Calculated properties

formula, system, functional, remark, "lowest maj.-spin W d-level centroid in the CB, E − E_VBM [eV]", lower band edge of the lowest majority-channel W d resonance in the conduction band with respect to the VBM [eV], "E_top(lowest majority-spin W d, CB) − E_VBM [eV]", fractional occupation of the lowest-energy majority-spin W d level in the CB [%], PDOS weight on W of the lowest majority-spin W-d conduction-band level [%]
InGaZnO4 (R3m) with W on 6.25% of the Ga sites (7.7×10²⁰ cm⁻³), "crystal with Ga and Zn in separate layers, periodic array of neutral dopants, at the undoped r2SCAN lattice, site symmetry 3m, no spin-orbit coupling", r²SCAN, "not checked against measurements; another form is close in energy, and other methods may prefer it", 2.39, 2.38, 2.40, 100, 71